Simulation summary

- Hf2NbS3Te3 [P3m1], Ta substituting for Nb, 1 in 4: HSE06+D3(BJ) energy of substitution 0.1 eV